DFT results

| Compound | Space group | Case | Method | Greatest distance moved by any host atom [Å] |
|---|---|---|---|---|
| Hf₂Ti₂CN₃ | R3m | neutral N self-interstitial, 32-atom simulation cell | r²SCAN | 0.256 |
| BaFe₂Al₉ | P6/mmm | neutral C in an interstitial position, 24-atom simulation cell | GGA-PBEsol | 0.331 |
| VSnPtS₆ | Cm | neutral vanadium self-interstitial, 27-atom simulation cell | rVV10 | 0.435 |
| Zr₆ZnSb₂ | P31m | neutral H in an interstitial position, 27-atom simulation cell | r²SCAN | 0.061 |